DFT results

Within DFT (PBEsol), InGaAsBi (R3m) is found to have a heat of formation of -0.1 eV atom⁻¹.
Within DFT (PBEsol), delta′-NbN (P63/mmc) (started as NiAs type) is found to have a heat of formation of -1.2 eV atom⁻¹. When NbN (hexagonal) is measured, the formation enthalpy is -56.8 kcal/mol.
Within r2SCAN meta-GGA, Li6CSe (P-6m2) (remark: doubtful: it includes the strain energy of another functional's geometry) is found to have a heat of formation of -0.3 eV atom⁻¹.
FeSi2 (P6/mmm) was studied in DFT (PBE) (remark: doubtful), where its heat of formation equals 0.3 eV atom⁻¹. In the lab, FeSi2 (Cmce) shows a formation enthalpy of -18.6 kcal/mol (298 K).
SiNbO4 (R-3m) was studied in SCAN (remark: doubtful: it includes the strain energy of another functional's geometry), where its heat of formation equals -2.1 eV atom⁻¹.
Within r2SCAN meta-GGA, MgCd2BeS4 (P3m1) is found to have a heat of formation of -1.0 eV atom⁻¹.
Within DFT (PBEsol), HgZn7S6Te2 (P3m1) is found to have a heat of formation of -0.6 eV atom⁻¹.
Within MS2, Hf2GeSi3 (C2) (remark: doubtful: it includes the strain energy of another functional's geometry) is found to have a heat of formation of -0.4 eV atom⁻¹.
Within WC, CsGeBrI2 (Cm) (remark: doubtful: it includes the strain energy of another functional's geometry) is found to have a heat of formation of -1.1 eV atom⁻¹.
ordered PbS0.5Se0.5 (Pmm2) was studied in PET-OMAD-S (machine-learned potential) (remark: doubtful), where its heat of formation equals -0.5 eV atom⁻¹.
Within DFT-LDA, Fe2CoPt (Cmcm) (remark: doubtful: it includes the strain energy of another functional's geometry) is found to have a heat of formation of 0.0 eV atom⁻¹.
Within PBE+D3(BJ), MgSnO2 (P4mm) is found to have a heat of formation of -1.8 eV atom⁻¹.